Q: What does DD-r²SCAN give for a vacancy of Mg next to interstitial H in MgO [Fm-3m] (in its lowest form at each charge) (remark: not checked against measurements)?
A: The lowest diagonal component of the elastic dipole tensor in its principal axes, for charge state -1 and a Fermi level at the valence band edge (positive if it swells the crystal) is 0.2 eV, the P<sub>2</sub> (principal elastic dipole components ordered P<sub>1</sub> ≤ P<sub>2</sub> ≤ P<sub>3</sub>, positive = expansive), q = -1, E<sub>F</sub> = E<sub>VBM</sub> is 4.0 eV and the elastic dipole tensor, max. principal value (q = -1, E<sub>F</sub> at VBM, > 0 for expansion) is 4.0 eV.

Task: estimate the DFT-PBEsol result for diffusion of V_Al along the Σ3 (111) symmetric tilt grain boundary with a [1-10] tilt axis in CsCl-type RuAl (remark: not checked against measurements; not relaxed in its magnetic state).
Answer: energy change on moving the defect from bulk RuAl to the boundary (negative if energetically favourable) -1.34 eV

Q: What does rev-vdW-DF2 give for the reaction Ir(MeCp)(cod)* → Ir(cyclo[CCH2CH2CHCHCH2CH2CH])(MeCp)* + H* on Ir(111) (cod: 1,5-cyclooctadiene) (remark: this method puts whole depositions too far uphill)?
A: The Δ<sub>r</sub>E for separately adsorbed species is -2.64 eV.

Q: What does DFT-r2SCAN give for monoclinic (P21/c) ZrO2 with Sc on 12.5% of the cation sites and Nb on 12.5% of the cation sites (stress-free, one quasi-random Zr24Sc4Nb4O64 cell) (remark: not checked against measurements)?
A: The direction-averaged optical permittivity is 5.00.

Q: What does DFT-r2SCAN give for an O atom (neighbours Ga at 1.89 Å (which has 4 O), In at 2.14 Å (5 O), In at 2.15 Å (5 O); 2.33 Å from the defect) at an O vacancy holding one H (charge -1; as H on metal; the missing O was bonded to 1 In, 1 Ga and 1 Zn; nearest metals In at 2.2 Å, In at 2.6 Å, Ga at 3.3 Å, Zn at 3.6 Å and Ga at 3.8 Å) in amorphous oxide with a metal composition of In:Ga:Zn = 2:1:1 (remark: such values missed their lab check; a learned potential made the glass; it may ionize in a larger cell; metals trap two of the electrons, and in HSE06 such forms are almost never as stable as charge +1; includes a lasting rearrangement of the glass)?
A: The ¹⁷O quadrupole coupling C_Q (eQV_zz/h) is 5.97 MHz and the electric field gradient asymmetry parameter is 0.45.

Task: estimate the r²SCAN+rVV10 result for a surface Al atom (bonded to 6 Ni and 2 Al, and to O of the adsorbate; 0.4 Å above the adsorbate-free surface's top heavy atom) beside intact adsorbed SiMe3(OMe) on bare, unpassivated (110) NiAl (1.08 nm⁻² coverage).
Answer: length of the shortest aluminum–nickel bond 2.50 Å, longest Al-Ni bond distance 2.82 Å, lower end of the Al–Al bond-length range 2.87 Å, d<sub>max</sub>(Al–Al) 2.90 Å and Al(surface)-O(adsorbate) bond distance 2.08 Å

Task: estimate the DFT-r2SCAN result for a Zn atom (neighbours O at 1.80, 1.92 and 2.01 Å; nearest metal Ga at 3.08 Å; 2.19 Å from the defect) at an O vacancy holding one H (charge 0; as H on metal; the missing O was bonded to 2 In and 1 Ga; nearest metals In at 2.0 Å, Zn at 2.2 Å, Zn at 2.6 Å, Zn at 2.7 Å and Ga at 2.9 Å) in InGaZnO<sub>4</sub> quenched into the amorphous state at 270 K ps⁻¹ (remark: a learned potential made the glass; it may ionize in a larger cell).
Answer: local s spin magnetization inside the PAW sphere 0.000 electrons, p-electron spin moment of the atom within its PAW sphere 0.003 electrons and net spin of d character in the atom's projector augmented-wave sphere 0.008 electrons

Task: estimate the HSE06 on r²SCAN+rVV10 geometries result for perovskite SrHfO3 with 1 Sc for Hf and 1 Ta for Hf in 8 formula units (lowest arrangement found, stress-free, space group P-1) (remark: not checked against measurements).
Answer: theoretical energy band gap 5.10 eV